Computed values

We ran r2SCAN+rVV10 on the reaction PCl3(g) → PCl2* + Cl* (dissociative adsorption) at neighbouring atoms of two dimers in one row (bare Si and bare Si) on otherwise H-covered Si(001)-2×1 (2.36 nm² cell) and found that its bond distance of the new P-Si bond in the product state is 2.31 Å and its bond distance of the new Cl-Si bond in the product state is 2.09 Å.